DFT results

Formula; Symmetry; Method; Remark; Result
FePdSb6; C2/m, monoclinic; r2SCAN meta-GGA; -; "shear modulus 56 GPa; Young's modulus 138 GPa"
MgGeP2; I-42d; a search for surface states (r2SCAN+rVV10); may differ on a face or cut of like energy; "calculated reach of empty surface states into the gap 0.49 eV; calculated reach of filled surface states into the gap 0.00 eV; calculated part of the gap that surface states fill 0.49 eV"
La2O4Pd; Cmce, orthorhombic; r2SCAN meta-GGA; -; formation energy -2.85 eV/atom
Bi2Pb2Po2S3; P-3m1, trigonal; r2SCAN+rVV10; -; "density 8.27 g/cm³; energy above competing phases 3 meV/atom; cohesive energy 3.25 eV/atom"